Simulation summary

C1 Sn1 Ti2 in P6$_3$/mmc, hexagonal, in the Hf$_2$CSn lattice
functional: r2SCAN
lowest optical phonon at the zone centre (negative if imaginary): 49.12 cm⁻¹

Co1 Ni3 Si8 in Pm-3m, cubic, +1.5% equibiaxial strain in (001)
functional: optB88-vdW
remark: doubtful
density of states within about 0.4 eV of the Fermi level: 0.181 states/eV per atom